formula; symmetry; system; method; result
Cd3Zn3S2Te4; No. 8; +0.5% biaxial strain parallel to (001); DFT (r2SCAN); lowest Γ-point phonon frequency excluding acoustic modes (imaginary reported as negative) 24.35 1/cm
WC-type NbN; P-6m2; +1.2% shear strain between [11-20] and [0001]; hybrid DFT (HSE06); lowest Γ-point phonon frequency excluding acoustic modes (imaginary reported as negative) 540.0 1/cm
Ga5P2As2Sb; No. 44; -; DFT (PBEsol); "lowest Γ-point phonon frequency excluding acoustic modes (imaginary reported as negative) 50.09 1/cm; lattice thermal conductivity at 300 K, averaged over x, y and z 17.58 W/(m K); orientation-averaged phonon thermal conductivity at 300 K for isotopically pure material 17.92 W/(m K)"
AlGa2NAs2; No. 44; +0.75% strain applied along the [100] axis; GAM; lowest Γ-point phonon frequency excluding acoustic modes (imaginary reported as negative) 78.41 1/cm
intermetallic Rh5Pb; No. 155; -; DFT (r2SCAN); lowest Γ-point phonon frequency excluding acoustic modes (imaginary reported as negative) 30.91 1/cm
zirconium tantalum nitride (Zr2TaN3); No. 71; -; DFT (PBEsol); lowest Γ-point phonon frequency excluding acoustic modes (imaginary reported as negative) 92.01 1/cm
Mg7Se3Te4; No. 160; -; PET-MAD-S 1.6 (machine-learned potential); lowest Γ-point phonon frequency excluding acoustic modes (imaginary reported as negative) 21.51 1/cm
magnesium zinc oxide (MgZn5O6); No. 164; -; MACE-MPA-0 (machine-learned potential); lowest Γ-point phonon frequency excluding acoustic modes (imaginary reported as negative) 63.74 1/cm
Pt3S2Se2Te2; No. 156; -; r²SCAN+D3(BJ); lowest Γ-point phonon frequency excluding acoustic modes (imaginary reported as negative) 27.63 1/cm
intermetallic Sc2RuPt; No. 123; +1% biaxial strain parallel to (100); hybrid DFT (HSE06); lowest Γ-point phonon frequency excluding acoustic modes (imaginary reported as negative) 126.8 1/cm
CsHF; No. 12; -1.5% strain applied along the [100] axis; DFT (PBEsol); "lowest Γ-point phonon frequency excluding acoustic modes (imaginary reported as negative) 35.00 1/cm; mean clamped-ion dielectric constant 2.206; n_∞ (orientational average) 1.485"
LaPtNAs; No. 129; -; hybrid DFT (HSE06); lowest Γ-point phonon frequency excluding acoustic modes (imaginary reported as negative) 20.24 1/cm
ScPdCu; Cmcm; -; DFT (PBEsol); "lowest Γ-point phonon frequency excluding acoustic modes (imaginary reported as negative) 77.20 1/cm; electron-phonon coupling strength λ 0.302; average distance an electron travels between collisions at 300 K 7.462 nm"
intermetallic SrPt2Cu3; No. 191; -; BEEF-vdW; lowest Γ-point phonon frequency excluding acoustic modes (imaginary reported as negative) 67.96 1/cm
MoNi; P4/nmm; -; DFT (r2SCAN); lowest Γ-point phonon frequency excluding acoustic modes (imaginary reported as negative) -36.01 1/cm
sodium barium bismuth antimonide (Na2Ba2BiSb); No. 115; -; PBE0; lowest Γ-point phonon frequency excluding acoustic modes (imaginary reported as negative) 26.58 1/cm